{"compound": "ferroelectric Pca2_1 Hf0.5Zr0.5O2(001) film sandwiched between Ti-terminated TiN(111) electrodes under short-circuit conditions", "system": "8 cation planes thick, ordered alloy, rock-salt TiN strained to fit the film, abrupt single-domain model, polarization counted from cubic fluorite, with 1/2 F added for each outermost cation at its top interface, at the bottom electrode", "method": "PBEsol with a finer k-mesh on r2SCAN+rVV10 geometries", "remark": "the same calculation in r2SCAN+rVV10 missed its lab check; sensitive to spin; includes any change in the interface's bonding", "change in the electron barrier on polarization switching (pointing away from the electrode minus toward it) [eV]": 0.43}